{"compound": "[Ni(C₆H₅O₇)(OH)(H₂O)₂]²⁻ in aqueous solution", "system": "octahedral, triplet, ligand bound by 1 alcohol OH and 2 carboxyl O, protonated at coordinated alcohol O; ligand, in any protonation state: citrate", "method": "B3LYP-D4/C-PCM with no outer waters", "length of the bond between Ni and the carboxyl O of the ligand [Å]": 2.072, "bond length from Ni to the ligand's alcohol OH [Å]": 2.088, "d(Ni–OH) [Å]": 1.991, "shortest nickel–water bond length [Å]": 2.148, "longest Ni–water bond distance [Å]": 2.163}